formula & space group & theory & remark & ΔE$_{mix}$ vs. F$\bar{4}$3m InN and F$\bar{4}$3m InBi [meV atom⁻¹] \\
\hline
In$_{4}$Bi$_{3}$N (indium bismuth nitride) & P$\bar{4}$3m, #215 & PBEsol & doubtful: the cell and its end members may not have kept one structure & 191.2 \\